cubic Al1 Cs2 H6 Tl1 in Fm3̄m, cubic
functional: r2SCAN
electron density of states mass: 1.6 m_e
effective density of conduction states at 300 K: 5.1e+19 per cm³
distance to the next conduction band: 1.99 eV
hole mass: 0.40 m_e
hole density of states mass: 1.1 m_e
effective density of valence states at 300 K: 3e+19 per cm³

orthorhombic Ag1 La4 Li1 O8 in Cmmm, orthorhombic
functional: r2SCAN
electron density of states mass: 3.1 m_e
effective density of conduction states at 300 K: 1.4e+20 per cm³
distance to the next conduction band: 3.63 eV
hole mass: 2.2 m_e
hole density of states mass: 5.0 m_e
effective density of valence states at 300 K: 2.8e+20 per cm³

Mg(ClO4)2 in P21/c
functional: r2SCAN
electron density of states mass: 0.69 m_e
effective density of conduction states at 300 K: 1.4e+19 per cm³
distance to the next conduction band: 1.16 eV
hole mass: 6.9 m_e
hole density of states mass: 9.0 m_e
effective density of valence states at 300 K: 6.7e+20 per cm³

monoclinic Ag1 Cl8 H2 Mn1 in C2/m, monoclinic
functional: r2SCAN+U+rVV10
electron density of states mass: 11 m_e
effective density of conduction states at 300 K: 8.6e+20 per cm³
distance to the next conduction band of its spin: 0.25 eV
hole mass: 3.4 m_e
hole density of states mass: 8.8 m_e
effective density of valence states at 300 K: 6.6e+20 per cm³

CdRuF6 in R-3
functional: r2SCAN
electron density of states mass: 7.4 m_e
effective density of conduction states at 300 K: 5.1e+20 per cm³
distance to the next conduction band of its spin: 0.02 eV
distance to the conduction bottom of the other spin: 1.44 eV
hole mass: 9.5 m_e
hole density of states mass: 6.6 m_e

Mn3TiO6 in P1
functional: r2SCAN+U
electron density of states mass: 2.8 m_e
effective density of conduction states at 300 K: 1.2e+20 per cm³
distance to the next conduction band of its spin: 0.21 eV
distance to the conduction bottom of the other spin: 1.62 eV
hole mass: 4.0 m_e
hole density of states mass: 3.6 m_e

monoclinic C₁₂H₈N₂O₆U in Cc, monoclinic
functional: r2SCAN+rVV10
electron density of states mass: 32 m_e
effective density of conduction states at 300 K: 4.6e+21 per cm³
distance to the next conduction band: 0.00 eV
hole density of states mass: 25 m_e
effective density of valence states at 300 K: 3.1e+21 per cm³
distance to the next valence band: 0.00 eV

monoclinic Cl4 Cu1 Pu1 in C2/c, monoclinic
functional: r2SCAN+rVV10
electron density of states mass: 7.3 m_e
effective density of conduction states at 300 K: 5e+20 per cm³
distance to the next conduction band of its spin: 0.00 eV
distance to the conduction bottom of the other spin: 1.59 eV
hole mass: 36 m_e
hole density of states mass: 13 m_e

rhombohedral In2 O6 Zn3 in R3m, rhombohedral
functional: r2SCAN
electron density of states mass: 0.20 m_e
effective density of conduction states at 300 K: 2.2e+18 per cm³
distance to the next conduction band: 1.60 eV
hole mass: 2.3 m_e
hole density of states mass: 4.2 m_e
effective density of valence states at 300 K: 2.1e+20 per cm³

orthorhombic Ca7 N6 Ti1 in Ibam, orthorhombic
functional: r2SCAN
electron density of states mass: 0.54 m_e
effective density of conduction states at 300 K: 1e+19 per cm³
distance to the next conduction band: 0.77 eV
hole mass: 2.1 m_e
hole density of states mass: 2.2 m_e
effective density of valence states at 300 K: 8.1e+19 per cm³

rhombohedral Br6 Ca2 Na1 Tl1 in R3, rhombohedral
functional: r2SCAN+rVV10
electron density of states mass: 0.84 m_e
effective density of conduction states at 300 K: 1.9e+19 per cm³
distance to the next conduction band: 1.09 eV
hole mass: 3.7 m_e
hole density of states mass: 5.8 m_e
effective density of valence states at 300 K: 3.5e+20 per cm³

triclinic C₃₀H₁₆Cl₂CuN₄O₄ in P1̄, triclinic
functional: r2SCAN+rVV10
electron density of states mass: 8.5 m_e
effective density of conduction states at 300 K: 6.2e+20 per cm³
distance to the next conduction band of its spin: 0.00 eV
distance to the conduction bottom of the other spin: 0.01 eV
hole mass: 21 m_e
hole density of states mass: 6.4 m_e

monoclinic O8 Pb2 Te1 U1 in P2₁/c, monoclinic
functional: r2SCAN
electron density of states mass: 46 m_e
effective density of conduction states at 300 K: 7.9e+21 per cm³
distance to the next conduction band: 0.00 eV
hole mass: 1.6 m_e
hole density of states mass: 1.6 m_e
effective density of valence states at 300 K: 4.9e+19 per cm³

EuSb2O4Cl in P4/mmm
functional: r2SCAN
electron density of states mass: 7.8 m_e
effective density of conduction states at 300 K: 5.5e+20 per cm³
distance to the next conduction band of its spin: 2.74 eV
hole mass: 0.93 m_e
hole density of states mass: 1.7 m_e
effective density of valence states at 300 K: 5.7e+19 per cm³

rhombohedral I2 Pb1 Y2 in R3̄m, rhombohedral
functional: r2SCAN+rVV10
electron density of states mass: 2.7 m_e
effective density of conduction states at 300 K: 1.1e+20 per cm³
distance to the next conduction band: 1.58 eV
hole mass: 0.75 m_e
hole density of states mass: 1.7 m_e
effective density of valence states at 300 K: 5.4e+19 per cm³

tetragonal Cr1 Fr1 K2 O4 in I4̄2m, tetragonal
functional: r2SCAN+U
electron density of states mass: 1.6 m_e
effective density of conduction states at 300 K: 4.9e+19 per cm³
distance to the next conduction band of its spin: 1.69 eV
distance to the conduction bottom of the other spin: 0.86 eV
hole mass: 4.8 m_e
hole density of states mass: 6.1 m_e

Cs5CuP2 in P63/mmc
functional: r2SCAN+rVV10
electron density of states mass: 0.39 m_e
effective density of conduction states at 300 K: 6.2e+18 per cm³
distance to the next conduction band: 0.46 eV
hole mass: 1.8 m_e
hole density of states mass: 3.7 m_e
effective density of valence states at 300 K: 1.8e+20 per cm³

monoclinic Br2 Cl4 K2 Os1 in C2/m, monoclinic
functional: r2SCAN+rVV10
electron density of states mass: 5.9 m_e
effective density of conduction states at 300 K: 3.6e+20 per cm³
distance to the next conduction band of its spin: 0.01 eV
hole mass: 3.2 m_e
hole density of states mass: 2.8 m_e
effective density of valence states at 300 K: 1.2e+20 per cm³

tetragonal Ca2 Co1 H5 in I4mm, tetragonal
functional: r2SCAN
electron density of states mass: 1.6 m_e
effective density of conduction states at 300 K: 5e+19 per cm³
distance to the next conduction band: 1.85 eV
hole mass: 1.6 m_e
hole density of states mass: 2.9 m_e
effective density of valence states at 300 K: 1.3e+20 per cm³

CaAt2 in P-3m1
functional: r2SCAN+rVV10
electron density of states mass: 2.2 m_e
effective density of conduction states at 300 K: 8.4e+19 per cm³
distance to the next conduction band: 0.90 eV
hole mass: 0.75 m_e
hole density of states mass: 0.91 m_e
effective density of valence states at 300 K: 2.2e+19 per cm³

monoclinic Na5 P3 Si1 in P2₁/c, monoclinic
functional: r2SCAN
electron density of states mass: 2.2 m_e
effective density of conduction states at 300 K: 8e+19 per cm³
distance to the next conduction band: 0.00 eV
hole mass: 2.2 m_e
hole density of states mass: 4.7 m_e
effective density of valence states at 300 K: 2.6e+20 per cm³

RhAsTe in P213
functional: r2SCAN
electron density of states mass: 4.7 m_e
effective density of conduction states at 300 K: 2.6e+20 per cm³
distance to the next conduction band: 0.00 eV
hole mass: 0.32 m_e
hole density of states mass: 1.7 m_e
effective density of valence states at 300 K: 5.5e+19 per cm³

monoclinic C₁₂H₁₀O₄PbS₂ in C2/c, monoclinic
functional: r2SCAN+rVV10
electron density of states mass: 5.8 m_e
effective density of conduction states at 300 K: 3.5e+20 per cm³
distance to the next conduction band: 0.00 eV
hole mass: 13 m_e
hole density of states mass: 13 m_e
effective density of valence states at 300 K: 1.1e+21 per cm³

orthorhombic Cu1 Pt1 Rh1 S4 in Imma, orthorhombic
functional: r2SCAN
electron density of states mass: 1.3 m_e
effective density of conduction states at 300 K: 3.5e+19 per cm³
distance to the next conduction band: 0.00 eV
hole mass: 2.1 m_e
hole density of states mass: 10 m_e
effective density of valence states at 300 K: 8.2e+20 per cm³

orthorhombic Mg1 S5 Sn1 Sr2 in Cmc2₁, orthorhombic
functional: r2SCAN
electron density of states mass: 0.36 m_e
effective density of conduction states at 300 K: 5.5e+18 per cm³
distance to the next conduction band: 0.83 eV
hole mass: 2.1 m_e
hole density of states mass: 2.8 m_e
effective density of valence states at 300 K: 1.2e+20 per cm³

monoclinic C₁₆H₂₁NO₂ in P2₁, monoclinic
functional: r2SCAN+rVV10
electron density of states mass: 5.6 m_e
effective density of conduction states at 300 K: 3.3e+20 per cm³
distance to the next conduction band: 0.12 eV
hole mass: 16 m_e
hole density of states mass: 15 m_e
effective density of valence states at 300 K: 1.4e+21 per cm³

rhombohedral C2 Ca1 O6 Rb2 in R3̄m, rhombohedral
functional: r2SCAN
electron density of states mass: 0.94 m_e
effective density of conduction states at 300 K: 2.3e+19 per cm³
distance to the next conduction band: 0.02 eV
hole mass: 2.9 m_e
hole density of states mass: 3.8 m_e
effective density of valence states at 300 K: 1.9e+20 per cm³

monoclinic C₁₁H₁₇NO₆ in P2₁, monoclinic
functional: r2SCAN+rVV10
electron density of states mass: 19 m_e
effective density of conduction states at 300 K: 2.1e+21 per cm³
distance to the next conduction band: 0.00 eV
hole mass: 40 m_e
hole density of states mass: 16 m_e
effective density of valence states at 300 K: 1.6e+21 per cm³

rhombohedral Ag3 F12 Li1 Rb2 in R3̄, rhombohedral
functional: r2SCAN
electron density of states mass: 23 m_e
effective density of conduction states at 300 K: 2.8e+21 per cm³
distance to the next conduction band: 0.00 eV
hole mass: 5.2 m_e
hole density of states mass: 6.5 m_e
effective density of valence states at 300 K: 4.1e+20 per cm³

trigonal Br6 K1 Tc1 Tl1 in P3̄1c, trigonal
functional: r2SCAN+rVV10
electron density of states mass: 10 m_e
effective density of conduction states at 300 K: 8.1e+20 per cm³
distance to the next conduction band of its spin: 0.00 eV
hole mass: 0.81 m_e
hole density of states mass: 0.75 m_e
effective density of valence states at 300 K: 1.6e+19 per cm³

CsBiCdTe3 in Cmcm
functional: r2SCAN+rVV10
electron density of states mass: 0.94 m_e
effective density of conduction states at 300 K: 2.3e+19 per cm³
distance to the next conduction band: 0.66 eV
hole mass: 0.64 m_e
hole density of states mass: 1.1 m_e
effective density of valence states at 300 K: 2.8e+19 per cm³

Ga2MoO4(SeO3)2 in Pnma
functional: r2SCAN
electron density of states mass: 8.1 m_e
effective density of conduction states at 300 K: 5.8e+20 per cm³
distance to the next conduction band: 0.00 eV
hole mass: 5.1 m_e
hole density of states mass: 4.6 m_e
effective density of valence states at 300 K: 2.5e+20 per cm³